r2SCAN predicts that PdLa2CaO6 (space group P21/c, no. 14) has a La 5d orbital occupancy per atom of 1.2, a normalized first moment of the occupied La 5d projected density of states about the VBM of -2.47 eV, a La 4f orbital occupancy per atom of 0.2, a normalized first moment of the occupied La 4f projected density of states about the VBM of -1.61 eV, a Pd 4d orbital occupancy per atom of 7.8 and a normalized first moment of the occupied Pd 4d projected density of states about the VBM of -3.46 eV. r2SCAN gives Gd2H4Se (space group R-3m, no. 166) a Gd 5d orbital occupancy per atom of 1.9, a normalized first moment of the occupied Gd 5d projected density of states about the VBM of -3.33 eV, a Gd 4f orbital occupancy per atom of 7.1, a normalized first moment of the occupied Gd 4f projected density of states about the VBM of -4.81 eV, a H 1s orbital occupancy per atom of 1.2 and a normalized first moment of the occupied H 1s projected density of states about the VBM of -3.57 eV. r2SCAN gives SnRhSc (space group P63/mmc, no. 194) a Sc 3d orbital occupancy per atom of 1.8, an EF-referenced center of mass of the occupied Sc 3d partial DOS of -2.18 eV, a Rh 4d orbital occupancy per atom of 8.5, an EF-referenced center of mass of the occupied Rh 4d partial DOS of -2.48 eV, a Sn 5s orbital occupancy per atom of 1.4 and an EF-referenced center of mass of the occupied Sn 5s partial DOS of -8.18 eV. r2SCAN+rVV10 predicts that Np2BiK3Se6 (space group C2/m, no. 12) has a K 3p orbital occupancy per atom of 6.0, a normalized first moment of the occupied K 3p projected density of states about the VBM of -14.31 eV, a Bi 6s orbital occupancy per atom of 2.0, a normalized first moment of the occupied Bi 6s projected density of states about the VBM of -10.92 eV, a Bi 6p orbital occupancy per atom of 2.2 and a Np 6d orbital occupancy per atom of 1.9. r2SCAN predicts that Cs2AgF3 (space group C2/c) has a Cs 5p orbital occupancy per atom of 5.9, a normalized first moment of the occupied Cs 5p projected density of states about the VBM of -6.75 eV, an Ag 4d orbital occupancy per atom of 9.9, a normalized first moment of the occupied Ag 4d projected density of states about the VBM of -1.48 eV, a F 2p orbital occupancy per atom of 5.8 and a normalized first moment of the occupied F 2p projected density of states about the VBM of -2.50 eV. r2SCAN predicts that Pb3Mg5K2 (space group I4/mmm, no. 139) has a K 3p orbital occupancy per atom of 6.0, an EF-referenced center of mass of the occupied K 3p partial DOS of -15.49 eV, a Pb 6s orbital occupancy per atom of 1.8, an EF-referenced center of mass of the occupied Pb 6s partial DOS of -8.77 eV, a Pb 6p orbital occupancy per atom of 4.2 and an EF-referenced center of mass of the occupied Pb 6p partial DOS of -1.99 eV. r2SCAN+rVV10 gives Na2Ca3Br6Cl2 (space group R-3m) a Br 4p orbital occupancy per atom of 5.7, a normalized first moment of the occupied Br 4p projected density of states about the VBM of -0.97 eV, a Cl 3p orbital occupancy per atom of 5.8 and a normalized first moment of the occupied Cl 3p projected density of states about the VBM of -1.83 eV. r2SCAN+rVV10 predicts that Tl2SeO3 (space group C2/m) has a Tl 6s orbital occupancy per atom of 1.7, a normalized first moment of the occupied Tl 6s projected density of states about the VBM of -3.43 eV, a Tl 6p orbital occupancy per atom of 0.8, a normalized first moment of the occupied Tl 6p projected density of states about the VBM of -3.23 eV, a Se 4p orbital occupancy per atom of 2.2 and a normalized first moment of the occupied Se 4p projected density of states about the VBM of -5.25 eV. r2SCAN gives Mn6NiGaN2 (space group Fm-3m) a Ga 4p orbital occupancy per atom of 2.9, an EF-referenced center of mass of the occupied Ga 4p partial DOS of -3.39 eV, a N 2p orbital occupancy per atom of 4.4 and an EF-referenced center of mass of the occupied N 2p partial DOS of -6.36 eV. r2SCAN gives In7Cu5Y (space group Imm2, no. 44) an In 5p orbital occupancy per atom of 2.3 and an EF-referenced center of mass of the occupied In 5p partial DOS of -3.85 eV. r2SCAN predicts that NiZr6Te2 (space group P-62m, no. 189) has a Zr 4d orbital occupancy per atom of 3.2, an EF-referenced center of mass of the occupied Zr 4d partial DOS of -1.86 eV, a Ni 3d orbital occupancy per atom of 8.7, an EF-referenced center of mass of the occupied Ni 3d partial DOS of -2.58 eV, a Te 5s orbital occupancy per atom of 1.6 and an EF-referenced center of mass of the occupied Te 5s partial DOS of -13.20 eV. r2SCAN gives GaCdRh2 (space group P4/mmm, no. 123) a Ga 4p orbital occupancy per atom of 2.1 and an EF-referenced center of mass of the occupied Ga 4p partial DOS of -3.96 eV. r2SCAN predicts that SnAgYS3 (space group Pnma, no. 62) has an Ag 4d orbital occupancy per atom of 9.8, a normalized first moment of the occupied Ag 4d projected density of states about the VBM of -3.85 eV, an Y 4d orbital occupancy per atom of 1.7, a Sn 5s orbital occupancy per atom of 1.7, a normalized first moment of the occupied Sn 5s projected density of states about the VBM of -5.92 eV and a Sn 5p orbital occupancy per atom of 1.9. r2SCAN gives NiNbGe (space group I4/mmm, no. 139) a Ge 4p orbital occupancy per atom of 3.0 and an EF-referenced center of mass of the occupied Ge 4p partial DOS of -4.15 eV. r2SCAN predicts that BaSrMg (space group I4mm) has a Ba 5p orbital occupancy per atom of 6.0 and an EF-referenced center of mass of the occupied Ba 5p partial DOS of -14.45 eV. r2SCAN predicts that HoLiSe2 (space group R-3m, no. 166) has a Ho 5d orbital occupancy per atom of 1.8, a Se 4p orbital occupancy per atom of 4.9 and a normalized first moment of the occupied Se 4p projected density of states about the VBM of -1.91 eV. r2SCAN+rVV10 gives BiSF (space group P3m1, no. 156) a F 2p orbital occupancy per atom of 5.6 and a normalized first moment of the occupied F 2p projected density of states about the VBM of -4.21 eV. r2SCAN+rVV10 predicts that Nb3Cs2O5Cl7 (space group C2/c, no. 15) has a Cs 5p orbital occupancy per atom of 6.0, a normalized first moment of the occupied Cs 5p projected density of states about the VBM of -5.59 eV, a Nb 4d orbital occupancy per atom of 2.6, a normalized first moment of the occupied Nb 4d projected density of states about the VBM of -3.26 eV, an O 2p orbital occupancy per atom of 4.7 and a normalized first moment of the occupied O 2p projected density of states about the VBM of -2.51 eV. r2SCAN gives NaYP2O7 (space group P21) an Y 4d orbital occupancy per atom of 1.1, a normalized first moment of the occupied Y 4d projected density of states about the VBM of -3.26 eV, a P 3p orbital occupancy per atom of 1.1, a normalized first moment of the occupied P 3p projected density of states about the VBM of -4.84 eV, an O 2p orbital occupancy per atom of 5.0 and a normalized first moment of the occupied O 2p projected density of states about the VBM of -2.44 eV. r2SCAN gives Sn5In7 (space group Pmm2, no. 25) a Sn 5p orbital occupancy per atom of 2.3 and an EF-referenced center of mass of the occupied Sn 5p partial DOS of -3.20 eV. r2SCAN gives Al3La3Ge2 (space group Cmcm, no. 63) a La 5d orbital occupancy per atom of 2.2, an EF-referenced center of mass of the occupied La 5d partial DOS of -1.82 eV, a La 4f orbital occupancy per atom of 0.1, an EF-referenced center of mass of the occupied La 4f partial DOS of -1.69 eV, an Al 3p orbital occupancy per atom of 2.0 and an EF-referenced center of mass of the occupied Al 3p partial DOS of -2.49 eV. r2SCAN+rVV10 predicts that C4H4B2N20 (space group P-1, no. 2) has a N 2p orbital occupancy per atom of 3.2 and a normalized first moment of the occupied N 2p projected density of states about the VBM of -4.57 eV. r2SCAN+rVV10 gives C32H34Cl4O6W2 (space group P-1, no. 2) a W 5d orbital occupancy per atom of 4.7, a normalized first moment of the occupied W 5d projected density of states about the VBM of -3.46 eV, a H 1s orbital occupancy per atom of 0.6, a normalized first moment of the occupied H 1s projected density of states about the VBM of -5.76 eV, a C 2p orbital occupancy per atom of 2.8 and a normalized first moment of the occupied C 2p projected density of states about the VBM of -5.62 eV. r2SCAN predicts that TaPtGa (space group F-43m) has a Ga 4p orbital occupancy per atom of 2.5 and a normalized first moment of the occupied Ga 4p projected density of states about the VBM of -2.54 eV. r2SCAN gives K3BaAc2O6 (space group C2/m) a K 3p orbital occupancy per atom of 6.0, an EF-referenced center of mass of the occupied K 3p partial DOS of -12.65 eV, a Ba 5p orbital occupancy per atom of 5.9, an EF-referenced center of mass of the occupied Ba 5p partial DOS of -10.64 eV, an Ac 6d orbital occupancy per atom of 1.2 and an EF-referenced center of mass of the occupied Ac 6d partial DOS of -1.50 eV. r2SCAN predicts that Mo2As3P (space group Cm, no. 8) has a Mo 4d orbital occupancy per atom of 5.4, an EF-referenced center of mass of the occupied Mo 4d partial DOS of -3.18 eV, an As 4s orbital occupancy per atom of 1.6, an EF-referenced center of mass of the occupied As 4s partial DOS of -11.75 eV, an As 4p orbital occupancy per atom of 3.3 and an EF-referenced center of mass of the occupied As 4p partial DOS of -4.33 eV. r2SCAN gives Sc2Ba2O5 (space group Ima2, no. 46) a Ba 5p orbital occupancy per atom of 5.9, a normalized first moment of the occupied Ba 5p projected density of states about the VBM of -10.50 eV, a Sc 3d orbital occupancy per atom of 1.3, a normalized first moment of the occupied Sc 3d projected density of states about the VBM of -2.09 eV, an O 2p orbital occupancy per atom of 5.2 and a normalized first moment of the occupied O 2p projected density of states about the VBM of -1.60 eV. r2SCAN gives Sc4SiSe2S (space group P2/m, no. 10) a Sc 3d orbital occupancy per atom of 1.9, an EF-referenced center of mass of the occupied Sc 3d partial DOS of -3.12 eV, a Si 3p orbital occupancy per atom of 3.4, an EF-referenced center of mass of the occupied Si 3p partial DOS of -2.30 eV, a Se 4p orbital occupancy per atom of 4.8 and an EF-referenced center of mass of the occupied Se 4p partial DOS of -4.73 eV. r2SCAN+rVV10 gives TiZnFr2S4 (space group Fddd, no. 70) a Zn 3d orbital occupancy per atom of 10, a normalized first moment of the occupied Zn 3d projected density of states about the VBM of -5.82 eV, a Ti 3d orbital occupancy per atom of 2.7, a S 3p orbital occupancy per atom of 4.9 and a normalized first moment of the occupied S 3p projected density of states about the VBM of -1.41 eV. r2SCAN+U predicts that FeAg3Br2F6 (space group C2, no. 5) has a F 2p orbital occupancy per atom of 5.7 and an EF-referenced center of mass of the occupied F 2p partial DOS of -3.40 eV. r2SCAN gives MgZn2-type Mg2Ba a Ba 5p orbital occupancy per atom of 6.0 and an EF-referenced center of mass of the occupied Ba 5p partial DOS of -14.23 eV. r2SCAN+rVV10 predicts that PbCN2 (space group Pnma) has a N 2p orbital occupancy per atom of 3.9 and a normalized first moment of the occupied N 2p projected density of states about the VBM of -3.62 eV.